Simulation summary

Crystal; Symmetry; Method; Remark; Mixing enthalpy with respect to C2/m Zr2PtGe2 and C2/m Ta2PtGe2 [meV per atom]
Pt2TaZr3Ge4; Cm; r2SCAN; doubtful: the cell and its end members may not have kept one structure; 21.02